DFT results

According to rev-vdW-DF2, MoIr2Cu (space group P4/mmm) has an E_f of -0.11 eV atom⁻¹.
At the PET-OMat-S (machine-learned potential) level, cubic PbIrZrLi (space group #216) shows an E_f of -0.50 eV atom⁻¹.